{"formula": "freestanding (111)-oriented monoclinic ZrO₂ (P21/c) thin film with a thickness of 10 cation layers", "case": "bare", "xc": "r²SCAN+rVV10", "remark": "not checked against measurements", "mean cation Bader charge QB in cation layer 1 from the surface, averaged over the upper and lower faces [e]": 2.63, "mean cation Bader charge QB in cation layer 2 from the surface, averaged over the upper and lower faces [e]": 2.67, "mean cation Bader charge QB in cation layer 3 from the surface, averaged over the upper and lower faces [e]": 2.67, "mean cation Bader charge QB in cation layer 4 from the surface, averaged over the upper and lower faces [e]": 2.67, "mean cation Bader charge QB in cation layer 5 from the surface, averaged over the upper and lower faces [e]": 2.67}
{"formula": "unsupported (011) thin film of polar orthorhombic HfO₂ (space group Pmn21) with a thickness of 5 metal-atom layers", "case": "indexed on a 3.4 × 5.1 × 3.8 Å cell, at +1.5% biaxial strain, bare", "xc": "r²SCAN+rVV10", "remark": "not checked against measurements", "average Bader charge on the cations of cation plane 1, counting from the surface with positive polarization charge [e]": 2.65, "average Bader charge on the cations of cation plane 2, counting from the surface with positive polarization charge [e]": 2.67, "average Bader charge on the cations of cation plane 3, counting from the surface with positive polarization charge [e]": 2.67, "average Bader charge on the cations of cation plane 4, counting from the surface with positive polarization charge [e]": 2.67, "average Bader charge on the cations of cation plane 5, counting from the surface with positive polarization charge [e]": 2.65}
{"formula": "unsupported (101) nanosheet comprising 8 cationic layers of orthorhombic Pca21-Hf₀.₅Zr₀.₅O₂", "case": "polar axis c, Hf and Zr in alternate planes, with 1 × (Cl⁻ added on the positive face and H⁺ added on the negative face) per 37 Å² cell", "xc": "r²SCAN+rVV10", "remark": "not checked against measurements", "average Bader charge on the cations of cation plane 1, counting from the surface with positive polarization charge [e]": 2.59, "average Bader charge on the cations of cation plane 2, counting from the surface with positive polarization charge [e]": 2.66, "average Bader charge on the cations of cation plane 3, counting from the surface with positive polarization charge [e]": 2.67, "average Bader charge on the cations of cation plane 4, counting from the surface with positive polarization charge [e]": 2.67, "average Bader charge on the cations of cation plane 5, counting from the surface with positive polarization charge [e]": 2.67, "average Bader charge on the cations of cation plane 6, counting from the surface with positive polarization charge [e]": 2.67}